Computed values

We ran DFT-HSE06 on In migration by the interstitial mechanism in HfSiO4 [I41/amd] (zircon-type, charge +1) and found that its Em along [0 0 1] is 0.28 eV.